Simulation summary

| formula | symmetry | theory | atomic volume [Å3/atom] |
|---|---|---|---|
| zinc tin antimonide | R3m | MACE-MPA-0 (machine-learned potential) | 32.2 |